A surface W atom (bonded to 10 W, and to N of the adsorbate; 0.2 Å above the adsorbate-free surface's top heavy atom; one of 3 alike) beside intact adsorbed SiH(NMe2)3 on adsorbate-free W(110) (coverage 0.88 per nm²) was studied in r2SCAN+rVV10 (remark: at best metastable, as a reacted form is lower), where its W-W bond length (min) equals 2.74 angstrom, its longest W–W bond length equals 3.21 angstrom and its bond length between surface W and adsorbate N equals 2.27 angstrom.